Simulation summary

We ran PBEsol on the (110) surface of PaO2 [Fm-3m] (3.8 Å film) and found that its electronic DOS in a window of about ±0.2 eV centered on the Fermi energy is 1.589 states/eV per atom.
We ran r2SCAN on CrPd₆Ru₂ [Immm] (remark: doubtful) and found that its net magnetic moment μ is 0.18 μB per atom.
We ran r2SCAN on a neutral vacant zinc site (Vac_Zn) in Zr₃Pd₂Zn [P4mm] (24-site supercell) and found that its mean outward displacement of first-shell atoms from the defect site is -0.040 angstrom and its maximum atomic displacement in the host lattice is 0.265 angstrom.
We ran r2SCAN on Y₂CuO₄ [Cmce] and found that its cell parameter a is 11.75 angstrom, its b-axis length is 5.448 angstrom and its lattice parameter c is 5.446 angstrom.
When a neutral titanium-on-cobalt antisite (Ti_Co) in Ti₂Ta₂Co [I4/mmm] (25-site supercell) is calculated with PBEsol, the mean outward displacement of first-shell atoms from the defect site is 0.086 angstrom and the maximum atomic displacement in the host lattice is 0.113 angstrom.
When Pb₄O₂SBr₂ [C2/m] is calculated with HSE06, the computed direct band gap is 2.482 eV.
When a neutral Ag vacancy (site 1 of 2) in Ag2SnSbTe4 [P2/m] (32-atom cell) is calculated with r2SCAN, the electronic DOS in a window of about ±0.4 eV centered on the Fermi energy is 0.311 states/eV per atom.
When Ga₅AlAs₂Sb₄ [Pm] is calculated with MACE-MPA-0+D3(BJ) (machine-learned potential), the E_form is -0.16 eV per atom.
When a neutral zirconium-on-hafnium antisite (Zr_Hf) in Hf₂ZrS₄Se₂ [P3̄m1] (36-atom host supercell, chemical potentials taken from the elemental phases) is calculated with HSE06+D3(BJ) (remark: doubtful: it includes the strain energy of another functional's geometry), the ΔEf is 0.05 eV.
When a (110)-oriented TiNbMnRu surface [P4mm] (d_slab = 19.3 Å) is calculated with LDA, the electronic DOS in a window of about ±0.2 eV centered on the Fermi energy is 0.548 states/eV per atom.
When a (110)-oriented Ba₂MgBi₂ surface [Cmc2₁] (d_slab = 14.4 Å) is calculated with HSEsol, the computed band gap is 0.95 eV.
When Zn substituting for Ga in a sheet of GaBNP (1 in 8) is calculated with r2SCAN+D3(BJ) (remark: doubtful), the workfunction is 5.63 eV.